Computed values

- Ta2Co3Cu3(010) in Cm, monoclinic, 3.6 Å thick: LDA total magnetic moment per atom 0.2 μB/atom
- YNi4As2(001) in P42/mnm, tetragonal, 7.5 Å thick: r2SCAN electron work function 4.3 eV